Crystal & Symmetry & System & Functional & Remark & Result \\
\hline
diamond cubic tin & - & at 0.5 GPa & MS-B86bl & - & D(E) averaged from about 0.2 eV below to about 0.2 eV above EF 0.062 states/eV per atom \\
cesium potassium hydride CsKH2 & R3m, rhombohedral & on the lattice of CsRbH2 & r2SCAN & without LO-TO splitting & highest-frequency Γ mode without LO–TO splitting 707 cm^-1 \\